We ran ωB97M-V//r2SCAN+rVV10 on C2H4 on hydroxylated rutile SnO2(110) (4.7 terminal OH, 4.7 bridging OH per nm²) (coverage 0.78 per nm², intact) (remark: not checked against measurements; depends on the slab's thickness) and found that its adsorption energy, negative when adsorption is favourable is -0.28 eV.
We ran r2SCAN+rVV10 on Na single atom + V_Te(top) in free-standing 1H-MoTe2 monolayer (remark: this method missed its lab check) and found that its adsorption energy at the most stable site, relative to the isolated atom (positive = bound) is 2.33 eV, its transition-state energy for penetration relative to the free atom is 1.62 eV, its energy change on moving one Na atom from the bulk to its most stable site is -1.20 eV, its energy relative to bulk Na at the transition state for passing through is 2.76 eV, its most favorable site energy, adatom on the perfect sheet as reference is -1.22 eV and its ΔE_TS for passing through the sheet (ref. adatom on pristine sheet) is 2.73 eV.
We ran DLPNO-CCSD(T)/CBS//B3LYP-D4 plus ωB97M-V/SMD solvation on the breaking of the Si-C bond by H2O attack on Si(OH)3-CH3 (a molecular model of low-k organosilicate) in aqueous media (3 further explicit waters, in pure water, a second alternative to the lowest path found, dissociative path) (remark: this method missed its lab check) and found that its overall free-energy barrier ΔG‡ (25 °C, largest climb from the reactants or any earlier minimum) is 220.3 kJ/mol.
When substitutional Ni on the Al site (Ni_Al) in AlSb (#216) is calculated with DFT-HSE06 (remark: this method missed its lab check), the maximum stable charge state, q_max is 0.00 e and the lower limit of the stable charge states is -2 e.
We ran CCSD(T)//ωB97X-D3(BJ) on gaseous RhMeF (name: fluoro(methyl)rhodium) (remark: not checked against measurements) and found that its vertical IE is 9.05 eV, its adiabatic ionisation potential (AIP) is 8.89 eV, its EA_v is 1.53 eV, its EA_ad is 2.15 eV and its VDE of the anion is 2.50 eV.
We ran rev-vdW-DF2//PBE0-D3(BJ) on the gas-phase reaction Sc(Me-amd)3 → Sc(CH3NC(CH3)NCH2)(Me-amd) + HMe-amd (HMe-amd: N,N'-dimethylacetamidine, Me-amd: N,N'-dimethylacetamidinate) (remark: the same calculation in ωB97M-V missed its lab check on main-group barriers; the saddle lies below the separated products; a bond opens before this saddle, over an unknown barrier) and found that its activation enthalpy at 298 K (one step) is 166.7 kJ/mol.
When bis(acetylacetonato)dicarbonylruthenium adsorbed on a full inhibitor layer of bis(dimethylamino)dimethylsilane (bound by SiMe2(NMe2)2 + H* → SiC4H12N* + C2H7N; 0.7 per nm²) on methyl-terminated amorphous SiO2 with residual OH (2.8 Si-CH3 and 1.4 OH per nm²), a model of SiOCH (1.45 nm² cell) is calculated with rev-vdW-DF2//r2SCAN+rVV10 (remark: not checked against measurements; one patch of a glass that a learned potential made; the slab may have a lower form), the non-dissociative adsorption energy (negative if bound) is -0.72 eV.
We ran ωB97X-D3(BJ) on gaseous InI (name: indium monoiodide) and found that its d(In–I) is 2.698 Å.
We ran DFT-r2SCAN on a threefold-coordinated Ge atom with one dangling bond and three O neighbours, near the interface between GeO2 and Ge(001) (3.7 Å into the amorphous GeO2 from interface 2, total charge 0, reaction: Ge• + H2 → Ge-H + H) (remark: one path at one site in one model; not checked against measurements) and found that its initial-state energy, E_IS, with the lone neutral dangling bond and H2 in the gas phase as the energy zero is -0.05 eV, its saddle-point energy relative to the neutral dangling bond and H2 at infinite separation is 1.16 eV, its energy of the final state with respect to the neutral dangling bond plus free H2 is 1.04 eV and its reaction energy from isolated reactants to isolated products is 1.14 eV.
We ran rev-vdW-DF2 on Ru(CH2CHCHCH2) on the (10-15) surface of ruthenium and found that its nearest-neighbour distance from adsorbate Ru to surface Ru is 2.46 Å, its minimum bond length from adsorbed-species carbon to surface ruthenium is 2.12 Å, its d_max(C-C) within the adsorbate is 1.46 Å and its d(Ru–C) in the adsorbate is 2.52 Å.
We ran ωB97M-V//ωB97X-D3(BJ) on the Cl-loss channel forming MoO⁻ in DEA to gaseous MoOCl (remark: not checked against measurements; a ground state's spin is unsure) and found that its 0 K thermochemical threshold energy is 3.55 eV.
We ran rev-vdW-DF2 on CH3CH(CH2)CH3 adsorbed on the Al/Co-terminated CoAl(110) surface (remark: this method missed its lab check) and found that its reaction energy of formation from gaseous CH4 and gaseous H2 is 1.97 eV.